Simulation summary

When SbAlPAs (R3m) is calculated with MS-PBEl, the cell volume per atom is 27.4 Å³ per atom.
We ran GGA-PBEsol on SrAs₂SeS₃ (P1) (remark: doubtful: it relaxed to a cell whose proportions differ from the given one's by over 8%) and found that its calculated band gap is 1.13 eV.
When Ti₃C (Cmmm) is calculated with r²SCAN, the ΔHf is -0.50 eV per atom.
When Co₅Pd (P-3m1) (pressurized to 10 GPa) is calculated with MEAM (force field), the cell volume per atom is 11.3 Å³ per atom.
When Fr2RbBiF6 (Fm-3m) is calculated with GGA-PBEsol, the cell volume per atom is 23.7 Å³ per atom.
When Ti₃Ru₃C₂N₄ (P3m1) is calculated with WC, the calculated band gap is 0.00 eV.
We ran r²SCAN on Mg₄NiTl (I422) and found that its ΔHf is 0.00 eV per atom.
When Pd₂PtCu (P4/mmm) (keeping the Pd₂PtAu lattice) is calculated with GGA-PBEsol, the D(E) averaged from about 0.2 eV below to about 0.2 eV above EF is 1.631 states/eV per atom and the average electron speed at the Fermi level is 2.425 10⁵ m/s.
When HfNbCGa (P6₃mc) is calculated with OFR2 (remark: doubtful: it includes the strain energy of another functional's geometry), the ΔHf is -0.76 eV per atom.
When K₂TiCl₆ (P-3m1) is calculated with r²SCAN, the ΔHf is -2.07 eV per atom. In experiments on K2TiCl6 (Fm-3m), the formation enthalpy is -1747 kJ/mol, or -2.012 eV/atom.
When Cd₆Si₂N (Fm-3m) is calculated with PET-OMAD-S (machine-learned potential), the wavenumber of the lowest-lying optical phonon at the Brillouin zone centre (negative if imaginary) is -49.52 cm-1.
We ran BLYP on LaRhNi (Imma) (remark: doubtful: it includes the strain energy of another functional's geometry) and found that its ΔHf is -0.52 eV per atom.
We ran HSE06 on RuAu (P4/nmm) (keeping the NiAu lattice) (remark: doubtful: it relaxed to a cell whose proportions differ from the given one's by over 8%; without LO-TO splitting) and found that its top zone-centre optical mode is 284 cm-1.
We ran HISS on Y₂RuAgC (P4/mmm) and found that its D(E) averaged from about 0.2 eV below to about 0.2 eV above EF is 0.366 states/eV per atom.
When PtNiCuAl₃ (P4mm) is calculated with HSE06, the cell volume per atom is 13.2 Å³ per atom.
When CdInBiTe (R3m) is calculated with PET-OMat-S (machine-learned potential), the bulk modulus K is 31 GPa.
When B2NP (P3m1) is calculated with LDA, the arithmetic mean of the Voigt and Reuss shear moduli is 202.6 GPa, the modulus of elasticity (Hill average) is 469.6 GPa, the elastic stiffness constant C11 is 489.7 GPa, the elastic stiffness constant C12 is 87.77 GPa, the elastic stiffness constant C13 is 60.40 GPa and the elastic stiffness constant C33 is 682.9 GPa.
We ran HSEsol on ordered GaAs₀.₂Sb₀.₈ (Imm2) and found that its calculated band gap is 0.56 eV. Experimentally, GaAs0.2Sb0.8 (alloy, F-43m) has a band gap of 0.68 eV (polycrystal, 300 K, optical).
We ran LDA on Li₂PtH₆ (Fm-3m) and found that its ε(0) is 10.8.
When MgLaCu2Ge2 (P-3m1) (on the lattice of MgLaPd2Ge2) is calculated with r²SCAN, the 300 K lattice-scattering resistivity in the basal plane is 28.40 uOhm cm, the phonon resistivity ρph parallel to c at T = 300 K is 25.66 uOhm cm, the total EPC strength λ is 0.418 and the electron MFP at 300 K is 6.812 nm.
We ran GGA-PBEsol on CsNaOsO₄ (I-4) (-0.5% biaxial strain parallel to (100)) (remark: without LO-TO splitting) and found that its top zone-centre optical mode is 888 cm-1.
We ran r²SCAN on VMo₅Ge₂ (P-4m2) and found that its crystallographic density Dx is 9.536 g/cc, its average nearest-neighbor distance is 2.511 angstrom, its lattice parameter a is 4.926 angstrom, its c-axis lattice parameter is 4.851 angstrom and its mean distance between the vanadium site and the 14 closest atoms is 2.848 angstrom.
When CsN3 (P4/mmm) is calculated with GGA-PBEsol, the average electron effective mass is 0.55 m_e.
When wurtzite ZnO (P6₃mc) (-1.2% biaxial strain parallel to (10-10)) is calculated with MACE-MPA-0 (machine-learned potential), the strain energy Es is 1.997 meV per atom and the avg. in-plane stress (+ = tension) is -2.137 GPa.
We ran r²SCAN on Ga2AlBP4 (Amm2) (-4.5% uniaxial strain along [010], other dimensions held) (remark: doubtful) and found that its ε(0) is 10.8.
We ran BEEF-vdW on TaVO₅ (P-1) and found that its calculated band gap is 1.68 eV.
We ran rev-vdW-DF2 on Y₅SbBi₄ (Immm) and found that its D(E) averaged from about 0.2 eV below to about 0.2 eV above EF is 0.153 states/eV per atom.
We ran HSE06 on MoPt₃ (I4/mmm) and found that its D(E) averaged from about 0.2 eV below to about 0.2 eV above EF is 0.535 states/eV per atom and its average electron speed at the Fermi level is 5.890 10⁵ m/s.
When Al₃Ga₂P₃Se₃ (Pmm2) is calculated with LDA, the cell volume per atom is 21.7 Å³ per atom.
When AsTe (I4/mmm) is calculated with GGA-PBEsol, the wavenumber of the lowest-lying optical phonon at the Brillouin zone centre (negative if imaginary) is 78.19 cm-1.
When HgSnAsSb (I212121) is calculated with r²SCAN, the D(E) averaged from about 0.2 eV below to about 0.2 eV above EF is 0.051 states/eV per atom.
We ran r²SCAN on MgZrZn (P4/nmm) and found that its electron-phonon resistivity at 300 K is 30.4 uOhm cm.